formula & case & theory & remark & vibrational frequency below which modes carry 50% of the phonon heat flux [THz] & phonon mean free path (MFP) at which cumulative κ reaches 50% of the total [nm] \\
\hline
beta-silicon carbide & Ru_C defect, charge state 0, defect concentration 1×10²⁰ cm⁻³, T = 300 K, within the RTA & HSE06 (partly with r2SCAN force constants) + T-matrix and Boltzmann transport & the same calculation in r2SCAN missed its lab check; may not be converged in the phonon mesh; from a small supercell, whose images affect the defect strongly & 4.5 & 260 \\